crystal  system  functional  result
gas-phase protolysis Al(CH3CH(CH3)O)(CH3)2 + HCl → Al(CH3CH(CH3)O)(CH3)Cl + CH4  -  ωB97X-D3(BJ)  r(Al–Cl) for the bond formed in the first product 2.11 Å; Mayer bond order of the new Al-Cl bond in the first product 1.14; charge on Al in the first product from Hirshfeld population analysis 0.60 e; new H–C bond length in the second product 1.10 Å; BO_Mayer(H–C) of the new bond in product 2 1.00
gaseous AlClBr  name: bromochloroaluminium  ωB97X-D3(BJ)  Al-Cl internuclear distance 2.098 Å; Al-Br internuclear distance 2.255 Å; angle subtended at Al by Br and Cl 118 deg
gaseous AlCl2(NMe3)⁻  singlet, anion of: dichloro(trimethylamine)aluminium  ωB97X-D3(BJ)  Al–Cl distance (center to ligand) 2.324 Å; Al-N internuclear distance 2.570 Å; angle Cl-Al-Cl 98 deg; angle subtended at Al by Cl and N 86 deg
intermediate of the gas-phase ligand exchange MoO2Cl2 + Al(N(CH3)2)3 → MoO2(N(CH3)2)Cl + Al(N(CH3)2)2Cl  singlet state, after bond formation but before bond cleavage  ωB97X-D3(BJ)  r(Al–Cl) for the bond made in the reaction 2.23 Å; MBO(Al–Cl) for the bond formed during the reaction 0.72
gaseous AlCl2(OAc)  -  PBE0-D3(BJ)  Al-Cl bond length (central atom to ligand) 2.082 Å; Al-O bond length (central atom to ligand) 1.872 Å; IAO net atomic charge on the central aluminum atom 1.20 e; q(Al) of the central atom from Bader analysis 2.47 e
transition state for the gas-phase ligand-exchange reaction AlCl3 + SiH2I2 → AlCl2I + SiH2ClI  reaction path with 2S+1 = 1  ωB97X-D3(BJ)  length of the breaking Al–Cl bond 2.25 Å; Mayer bond index of the breaking Al···Cl bond 0.71; length of the breaking Si–I bond 2.78 Å; Mayer bond index of the breaking Si···I bond 0.61; d(Al–I) of the forming bond 2.54 Å; MBO(Al···I) for the bond being formed 0.81
gaseous [AlCl2(NMe2)]2  -  PBE0-D3(BJ)  Al-Cl bond length (central atom to ligand) 2.108 Å; Al-N bond length (central atom to ligand) 1.941 Å; IAO net atomic charge on the central aluminum atom 1.03 e; q(Al) of the central atom from Bader analysis 2.44 e; M···M distance (M = central atom) 2.733 Å
the reactant complex of the gas-phase ligand exchange MoOCl3 + Al(CH3)3 → MoO(CH3)Cl2 + Al(CH3)2Cl  doublet  ωB97X-D3(BJ)  r(Al–Cl) for the bond made in the reaction 3.90 Å; MBO(Al–Cl) for the bond formed during the reaction 0.00
intermediate in the gas-phase ligand-exchange reaction TiCl4 + Al(CH3)3 → Ti(CH3)Cl3 + Al(CH3)2Cl  singlet state, after bond formation but before bond cleavage  ωB97X-D3(BJ)  r(Al–Cl) for the bond made in the reaction 2.20 Å; MBO(Al–Cl) for the bond formed during the reaction 0.77
the reactant complex of the gas-phase ligand exchange SnCl4 + AlI3 → SnCl3I + AlClI2  singlet  ωB97X-D3(BJ)  r(Al–Cl) for the bond made in the reaction 2.27 Å; MBO(Al–Cl) for the bond formed during the reaction 0.69
intermediate in the gas-phase ligand-exchange reaction CuCl + Al(CH3)3 → Cu(CH3) + Al(CH3)2Cl  singlet state, after bond formation but before bond cleavage  ωB97X-D3(BJ)  r(Al–Cl) for the bond made in the reaction 2.38 Å; MBO(Al–Cl) for the bond formed during the reaction 0.55
the gas-phase ligand exchange Co(tmeda)Cl2 + AlH3 → CoH(tmeda)Cl + AlH2Cl  tmeda: tetramethylethylenediamine  ωB97X-D3(BJ)  new Al–Cl bond length in the second product 2.10 Å; BO_Mayer(Al–Cl) of the new bond in product 2 1.18; partial atomic charge of aluminum in the second product (Hirshfeld method) 0.52 e
gaseous AlCl2(OH)  name: dichloro(hydroxo)aluminium  ωB97X-D3(BJ)  Al–Cl distance (center to ligand) 2.069 Å; Al-O internuclear distance 1.680 Å; angle Cl-Al-Cl 120 deg; smallest Cl–Al–O valence angle 119 deg; largest Cl–Al–O bond angle 121 deg
product complex of the gas-phase ligand exchange AlCl3 + Al(N(CH3)2)3 → Al(N(CH3)2)Cl2 + Al(N(CH3)2)2Cl  2S+1 = 1  ωB97X-D3(BJ)  r(Al–Cl) for the bond made in the reaction 2.13 Å; MBO(Al–Cl) for the bond formed during the reaction 1.17
gaseous AlCl3(NCMe)  name: (acetonitrile)trichloroaluminium  ωB97X-D3(BJ)  Al–Cl distance (center to ligand) 2.105 Å; Al-N internuclear distance 1.982 Å; angle Cl-Al-Cl 116 deg; angle subtended at Al by Cl and N 101 deg
gas-phase transition structure for abstraction by H from Al(CH3)2Cl, forming Al(CH3)2 and HCl  on the doublet surface  ωB97X-D3(BJ)  length of the breaking Al–Cl bond 2.83 Å; Mayer bond index of the breaking Al···Cl bond 0.27; d(H–Cl) of the forming bond 1.34 Å; MBO(H···Cl) for the bond being formed 0.79
intermediate of the gas-phase ligand exchange TaCl5 + Al(N(CH3)2)3 → Ta(N(CH3)2)Cl4 + Al(N(CH3)2)2Cl  singlet state, after bond formation but before bond cleavage  ωB97X-D3(BJ)  r(Al–Cl) for the bond made in the reaction 2.28 Å; MBO(Al–Cl) for the bond formed during the reaction 0.63
gaseous AlCl(OiPr)⁺  singlet, rearranged, cation of: chloro(isopropoxo)aluminium  ωB97X-D3(BJ)  Al-Cl internuclear distance 2.010 Å; Al-O internuclear distance 1.663 Å
transition state for the gas-phase ligand-exchange reaction SiCl4 + AlH3 → SiHCl3 + AlH2Cl  step 2 of 2 on the singlet surface  ωB97X-D3(BJ)  r(Al–Cl) for the bond made in the reaction 2.24 Å; MBO(Al–Cl) for the bond formed during the reaction 0.71
transition state for the gas-phase ligand-exchange reaction SiCl4 + Al(CH3)3 → SiCl3CH3 + Al(CH3)2Cl  reaction path with 2S+1 = 1  ωB97X-D3(BJ)  d(Al–Cl) of the forming bond 2.35 Å; MBO(Al···Cl) for the bond being formed 0.47
gas-phase formation of RuHCl3 and AlH2Cl from RuCl4 and AlH3 via ligand exchange  -  ωB97X-D3(BJ)  new Al–Cl bond length in the second product 2.10 Å; BO_Mayer(Al–Cl) of the new bond in product 2 1.18; partial atomic charge of aluminum in the second product (Hirshfeld method) 0.52 e
gaseous AlClI⁻  singlet, anion of: chloroiodoaluminium  ωB97X-D3(BJ)  Al-Cl internuclear distance 2.252 Å; Al-I internuclear distance 2.703 Å; angle subtended at Al by Cl and I 97 deg
transition state for the gas-phase ligand-exchange reaction MoOCl4 + AlI3 → MoOCl3I + AlClI2  reaction path with 2S+1 = 1  ωB97X-D3(BJ)  d(Al–Cl) of the forming bond 2.13 Å; MBO(Al···Cl) for the bond being formed 1.06
gaseous AlH2Cl  -  PBE0-D3(BJ)  Al-Cl bond length (central atom to ligand) 2.097 Å; Al-H bond length (central atom to ligand) 1.574 Å; Knizia IAO charge on the central Al atom 0.85 e; Bader partial charge on the central aluminum atom 2.27 e
the reactant complex of the gas-phase insertion AlCl3 + SiCl2 → Al(SiCl3)Cl2  singlet  ωB97X-D3(BJ)  Al-Cl bond length (bond that breaks during the reaction) 2.23 Å; MBO of the Al–Cl bond that breaks in the reaction 0.74; r(Al–Si) for the bond made in the reaction 3.25 Å; MBO(Al–Si) for the bond formed during the reaction 0.03; r(Si–Cl) for the bond made in the reaction 2.37 Å; MBO(Si–Cl) for the bond formed during the reaction 0.63
prereaction complex for the ligand exchange AlCl3(g) + Si2H6(g) → AlHCl2(g) + SiH3SiH2Cl(g)  2S+1 = 1  ωB97X-D3(BJ)  Al-Cl bond length (bond that breaks during the reaction) 2.09 Å; MBO of the Al–Cl bond that breaks in the reaction 1.17; Si-H bond length (bond that breaks during the reaction) 1.52 Å; MBO of the Si–H bond that breaks in the reaction 0.68; r(Al–H) for the bond made in the reaction 1.85 Å; MBO(Al–H) for the bond formed during the reaction 0.27
gaseous AlCl(NHtBu)  name: (tert-butylamido)chloroaluminium  ωB97X-D3(BJ)  Al-Cl internuclear distance 2.121 Å; Al-N internuclear distance 1.771 Å; angle subtended at Al by Cl and N 114 deg
product complex (PC) for the ligand exchange MoOCl3(g) + AlH(CH3)2(g) → MoH(O)Cl2(g) + Al(CH3)2Cl(g)  doublet state  ωB97X-D3(BJ)  r(Al–Cl) for the bond made in the reaction 2.29 Å; MBO(Al–Cl) for the bond formed during the reaction 0.59
product complex (PC) for the ligand exchange WCl5(g) + AlI3(g) → WCl4I(g) + AlClI2(g)  doublet state  ωB97X-D3(BJ)  r(Al–Cl) for the bond made in the reaction 2.24 Å; MBO(Al–Cl) for the bond formed during the reaction 0.73
abstraction saddle point of the gas-phase reaction Al(CH3)2Cl + CH3 → Al(CH3)2 + CH3Cl  on the doublet surface  ωB97X-D3(BJ)  length of the breaking Al–Cl bond 2.27 Å; Mayer bond index of the breaking Al···Cl bond 0.81; d(C–Cl) of the forming bond 1.96 Å; MBO(C···Cl) for the bond being formed 0.64
the reactant complex of the gas-phase ligand exchange RhCl(PF3)2 + Al(CH3)3 → Rh(CH3)(PF3)2 + Al(CH3)2Cl  singlet  ωB97X-D3(BJ)  r(Al–Cl) for the bond made in the reaction 3.46 Å; MBO(Al–Cl) for the bond formed during the reaction 0.00
Al(CH3)2Cl + SiCl3 → Al(CH3)2 + SiCl4 (abstraction, gas phase)  -  ωB97X-D3(BJ)  Al–Cl interatomic distance for the bond that reacts in the first reactant 2.11 Å; Al-Cl Mayer BO (reacting bond, reactant 1) 1.14; Hirshfeld atomic charge on aluminum in reactant 1 0.58 e